DFT results

oxygen-vacancy–fluorine complex near the interface of an amorphous ZrO2 film on amorphous Al2O3, a-ZrO2 side of interface 1, d = 1.8 Å by HSE (remark: one site in one model; a lower structure may be missing; not checked against measurements) -> dissociation energy for release of a free F atom, EF = E_VBM of a-ZrO2 1.82 eV, F binding energy with EF at midgap of a-ZrO2 (free-atom reference, positive = bound) 4.35 eV
oxygen-vacancy–fluorine complex near the interface of an amorphous HfO2 film on amorphous Al2O3, a-Al2O3 side of interface 1, d = 0.1 Å by r²SCAN (remark: one site in one model; a nearby site is lower; a lower state of another sort isn't counted; includes a wider rearrangement of the stack; not checked against measurements) -> F binding energy at fixed charge state q = +1 (free-atom reference, positive = bound) 7.43 eV
C replacing O, plus added F, near the interface of an amorphous HfO2 layer on amorphous InGaZnO4, a-InGaZnO4 side of interface 1, d = 0.9 Å by HISS (remark: one site in one model; includes a wider rearrangement of the stack; its depth differs with its charge; an unsure charge correction; not checked against measurements) -> dissociation energy for release of a free F atom, EF = E_VBM of a-InGaZnO4 3.14 eV, F binding energy with EF at midgap of a-InGaZnO4 (free-atom reference, positive = bound) 4.92 eV
oxygen-vacancy–fluorine complex near the interface of o-Hf0.5Zr0.5O2(100) grown on a-SiO2, 0.3 Å from interface 2, on the orthorhombic Hf0.5Zr0.5O2 side by r²SCAN (remark: one site in one model; the defect moves or rebonds away from this site; includes a wider rearrangement of the stack; not checked against measurements) -> F binding energy at fixed charge state q = +1 (free-atom reference, positive = bound) 6.33 eV, binding energy (positive if bound) relative to a free F atom (Fermi level at the VBM of orthorhombic Hf0.5Zr0.5O2) 2.67 eV, binding energy (positive if bound) relative to a free F atom (Fermi level at mid-gap of orthorhombic Hf0.5Zr0.5O2) 4.89 eV, binding energy (positive if bound) relative to a free F atom (Fermi level at the CBM of orthorhombic Hf0.5Zr0.5O2) 4.30 eV